Computed values

crystal  symmetry  system  functional  surface energy [J/m²]
tetragonal SrCa2Au3(110)  P4/mmm, no. 123  thickness t = 10.3 Å  r²SCAN  0.7